First-principles data

Crystal  Theory  Distance to the closest Pd atom at the transition state for the easiest surface hop [angstrom]  h$_{TS}$ of the easiest hop (zero at the clean surface's outermost atom) [angstrom]  Bader charge at the saddle point of the lowest-barrier hop [e]  Absolute value of the Hirshfeld-projected spin moment on the adatom, easiest-hop TS [μ_B]
lone Ni ad-atom on Pd(100)  GGA-PBEsol  2.30  1.70  0.25  1.03